Calculated properties

| Crystal | Space group | System | Theory | Remark | Result |
|---|---|---|---|---|---|
| rhombohedral BaGeF | R3̄m, rhombohedral | - | SevenNet-0 (machine-learned potential) | without LO-TO splitting | highest optical phonon frequency at Γ 221 1/cm |
| cubic ZrPdNiGe | F4̄3m, cubic | - | hybrid DFT (HSE06) | - | calculated VBM–CBM gap 0.0 eV |
| ZrVBi | I4/mmm | - | SevenNet-l3i5 (machine-learned potential) | - | wavenumber of the lowest-lying optical phonon at the Brillouin zone centre (negative if imaginary) 50.15 1/cm |
| tetragonal Rb₄TeHI | I4mm, tetragonal | - | DD-PBE0 | - | calculated VBM–CBM gap 4.0 eV |
| rhombohedral LuMgPO | R3̄m, rhombohedral | - | DFT (r2SCAN) | - | calculated direct gap Eg,dir 2.265 eV |
| rhombohedral CdPb₂As₂ | R3̄m, rhombohedral | - | rev-vdW-DF2 | - | N(E) within ~0.2 eV of EF 0.292 states/eV per atom |
| MgAu2GeO4 | I-4 | on the lattice of MgAg2GeO4 | DFT (PBEsol) | - | wavenumber of the lowest-lying optical phonon at the Brillouin zone centre (negative if imaginary) -126.3 1/cm |
| TiCu2Al | Fm-3m | - | AM05 | - | N(E) within ~0.2 eV of EF 0.424 states/eV per atom; Fermi velocity averaged over the Fermi surface 4.948 10⁵ m/s |
| monoclinic BF₂ | P2₁/c, monoclinic | P = 2 GPa | r2SCAN+D3(BJ) | - | wavenumber of the lowest-lying optical phonon at the Brillouin zone centre (negative if imaginary) 41.64 1/cm |
| trigonal LuMn₂O₆ | P3̄1m, trigonal | - | DFT (r2SCAN) | without LO-TO splitting | highest optical phonon frequency at Γ 701 1/cm |
| rhombohedral Cs₄BeSb₂ | R3̄m, rhombohedral | - | DFT (PBEsol) | - | V/N 48 Å³/atom |
| orthorhombic ordered In₀.₂₅Al₀.₇₅P | Amm2, orthorhombic | P = 1.5 GPa | DSH | - | calculated VBM–CBM gap 2.1 eV |